crystal  space group  theory  calculated band gap [eV]
Cd<sub>2</sub>Lu  P6/mmm  LDA+SOC  0.00
LiScTe2  P-3m1  WC  0.46